First-principles data

PBEsol on r²SCAN+rVV10 geometries predicts that an unsupported 5-cation-layer Hf₀.₅Zr₀.₅O₂ (111) slab cleaved from the monoclinic P21/c phase (Hf/Zr alternating plane by plane, coverage of 4 added O (as peroxide) per 49 Å² on each face) (remark: not checked against measurements) has a surface energy per unit area (mean of both faces, relative to the crystal and free O2 at 0 K) of 1.81 J m⁻², an E − E_ref (ref.: bulk monoclinic P21/c with isolated O₂ at 0 K) of 554.4 meV per cation, an energy change on O₂ uptake by the bare film to form peroxide, per oxygen atom added (negative if favored) of 0.362 eV and a magnitude of the vacuum potential step across the slab of 0.13 eV.

HSE06 predicts that a Mg-for-Al substitution in θ-Al₂O₃ in C2/m, monoclinic (ground-state structure at each charge state q) (remark: the supercell may bias an open shell's anisotropy; not checked against measurements) has an ε(+1/0) − E_VBM at ΔV/V = -1.5% (hydrostatic) of 0.161 eV, an ε(+1/0) − E_VBM at ΔV/V = +1.5% (hydrostatic) of 0.207 eV, a thermodynamic transition level ε(+1/0) relative to the valence band maximum under -2% biaxial strain in the (001) plane of 0.161 eV, a thermodynamic transition level ε(+1/0) relative to the valence band maximum under +2% biaxial strain in the (001) plane of 0.210 eV, an ε(+1/0) − E_VBM under [100] uniaxial stress at -1% strain of 0.184 eV and an ε(+1/0) − E_VBM under [100] uniaxial stress at +1% strain of 0.185 eV.

rev-vdW-DF2 predicts that CHC(ads) on Al₃Ta(110) with Al termination (remark: this method missed its lab check) has a ΔE_form (ref. CH₄(g) and H₂(g)) of 3.26 eV.

transition-state theory on rev-vdW-DF2//r²SCAN+rVV10 gives the reaction MoO2Cl2 → MoO2Cl2* (between the inhibitors) at a full inhibitor layer of benzotriazole (bound by benzotriazole → C6H4N3* + ½ H2; 5.0 per nm²), less one molecule per cell, on clean TiN(100) surface (cell footprint 1.78 nm², gas pressure set to 10 Pa) (remark: not checked against measurements; from a constrained structure, not a true saddle; the top may be a constrained point on the way into the layer; with estimated vibrations) a log kb (base 10, backward reaction, s⁻¹) at 400 °C of -4.4 and a log10 of the reaction probability at 400 °C of -12.8.